Calculated properties

Compound & Space group & Method & Result \\
\hline
tetragonal Sr$_2$CdH$_4$F$_2$ & I4/mmm, tetragonal & r2SCAN & electrons' distance to the next band at their edge 1.70 eV; holes' least distance to the next band, among the states near their edge 2.87 eV; hole mass in the lightest direction 0.47 mₑ; hole mass in the heaviest direction 24.1 mₑ; distance from the holes' edge to the other spin's 0.00 eV \\
orthorhombic ZnIn$_2$NF$_5$ & Pmn2$_1$, orthorhombic & r2SCAN+rVV10 & electrons' distance to the next band at their edge 2.40 eV; holes' least distance to the next band, among the states near their edge 0.00 eV; hole mass in the lightest direction 1.91 mₑ; distance from the holes' edge to the other spin's 0.00 eV; holes' distance to the next band at their edge 0.00 eV \\
orthorhombic NH$_4$GeBO$_4$ & Pna2$_1$, orthorhombic & r2SCAN & electrons' distance to the next band at their edge 1.64 eV; holes' least distance to the next band, among the states near their edge 0.00 eV; hole mass in the lightest direction 9.39 mₑ; hole mass in the heaviest direction 12.17 mₑ; distance from the holes' edge to the other spin's 0.00 eV; holes' distance to the next band at their edge 0.21 eV \\
monoclinic Ag$_2$ZnSiO$_4$ & P2$_1$, monoclinic & r2SCAN & electrons' distance to the next band at their edge 3.22 eV; holes' least distance to the next band, among the states near their edge 0.00 eV; hole mass in the lightest direction 2.06 mₑ; hole mass in the heaviest direction 45.85 mₑ; distance from the holes' edge to the other spin's 0.00 eV; holes' distance to the next band at their edge 0.06 eV \\
tetragonal Ba$_2$SnO$_2$S$_2$ & I4/mmm, tetragonal & r2SCAN+rVV10 & electrons' distance to the next band at their edge 2.98 eV; holes' least distance to the next band, among the states near their edge 0.00 eV; hole mass in the lightest direction 0.77 mₑ; hole mass in the heaviest direction 4.00 mₑ; distance from the holes' edge to the other spin's 0.00 eV; holes' distance to the next band at their edge 0.00 eV \\
monoclinic KAgGaAlO$_4$ & P2$_1$, monoclinic & r2SCAN+rVV10 & electrons' distance to the next band at their edge 3.52 eV; holes' least distance to the next band, among the states near their edge 0.01 eV; hole mass in the lightest direction 3.37 mₑ; hole mass in the heaviest direction 19.17 mₑ; distance from the holes' edge to the other spin's 0.00 eV; holes' distance to the next band at their edge 0.12 eV \\
monoclinic Na$_2$SnS$_3$ & C2/m, monoclinic & r2SCAN+rVV10 & electrons' distance to the next band at their edge 0.72 eV; holes' least distance to the next band, among the states near their edge 0.01 eV; hole mass in the lightest direction 0.83 mₑ; hole mass in the heaviest direction 4.43 mₑ; distance from the holes' edge to the other spin's 0.00 eV; holes' distance to the next band at their edge 0.36 eV \\
Zr3GeO8 & I-42m & r2SCAN & electrons' distance to the next band at their edge 0.15 eV; holes' least distance to the next band, among the states near their edge 0.00 eV; hole mass in the lightest direction 2.40 mₑ; hole mass in the heaviest direction 2.77 mₑ; distance from the holes' edge to the other spin's 0.00 eV; holes' distance to the next band at their edge 0.00 eV \\
monoclinic La$_2$NiMnO$_6$ & - & r2SCAN+U & electrons' distance to the next band at their edge 1.40 eV; holes' least distance to the next band, among the states near their edge 0.00 eV; hole mass in the lightest direction 0.75 mₑ; hole mass in the heaviest direction 2.88 mₑ; distance from the holes' edge to the other spin's 0.59 eV; holes' distance to the next band at their edge 0.01 eV \\
stannite Ag2ZnGeS4 & - & r2SCAN & electrons' distance to the next band at their edge 2.01 eV; holes' least distance to the next band, among the states near their edge 0.00 eV; hole mass in the lightest direction 0.85 mₑ; hole mass in the heaviest direction 1.14 mₑ; distance from the holes' edge to the other spin's 0.00 eV; holes' distance to the next band at their edge 0.00 eV \\
orthorhombic Hg$_3$Cd$_5$As$_4$Br$_4$ & Pmm2, orthorhombic & r2SCAN+rVV10 & electrons' distance to the next band at their edge 1.06 eV; holes' least distance to the next band, among the states near their edge 0.02 eV; hole mass in the lightest direction 0.20 mₑ; hole mass in the heaviest direction 6.48 mₑ; distance from the holes' edge to the other spin's 0.00 eV; holes' distance to the next band at their edge 0.08 eV \\
tetragonal AgAlGeO$_4$ & I$\bar{4}$, tetragonal & r2SCAN+rVV10 & electrons' distance to the next band at their edge 4.73 eV; holes' least distance to the next band, among the states near their edge 0.61 eV; hole mass in the lightest direction 2.65 mₑ; hole mass in the heaviest direction 12.79 mₑ; distance from the holes' edge to the other spin's 0.00 eV; holes' distance to the next band at their edge 0.83 eV \\
orthorhombic Na$_2$HgGeS$_4$ & Pmn2$_1$, orthorhombic & r2SCAN & electrons' distance to the next band at their edge 1.01 eV; holes' least distance to the next band, among the states near their edge 0.00 eV; hole mass in the lightest direction 0.74 mₑ; hole mass in the heaviest direction 12.73 mₑ; distance from the holes' edge to the other spin's 0.00 eV; holes' distance to the next band at their edge 0.14 eV \\
ScGaAl2O6 & Pna21 & r2SCAN & electrons' distance to the next band at their edge 0.83 eV; holes' least distance to the next band, among the states near their edge 0.00 eV; hole mass in the lightest direction 3.81 mₑ; hole mass in the heaviest direction 6.70 mₑ; distance from the holes' edge to the other spin's 0.00 eV; holes' distance to the next band at their edge 0.03 eV \\
fluorite-type BaBr$_2$ & Fm$\bar{3}$m, cubic & r2SCAN & electrons' distance to the next band at their edge 0.37 eV; holes' least distance to the next band, among the states near their edge 0.17 eV; hole mass in the lightest direction 1.06 mₑ; hole mass in the heaviest direction 1.06 mₑ; distance from the holes' edge to the other spin's 0.00 eV; holes' distance to the next band at their edge 0.35 eV \\
tetragonal Ca$_3$PbS$_4$ & I4/mmm, tetragonal & r2SCAN+rVV10 & electrons' distance to the next band at their edge 1.74 eV; holes' least distance to the next band, among the states near their edge 1.64 eV; hole mass in the lightest direction 0.14 mₑ; distance from the holes' edge to the other spin's 0.00 eV; holes' distance to the next band at their edge 1.73 eV; mean mass of the heavier carrier 0.38 mₑ \\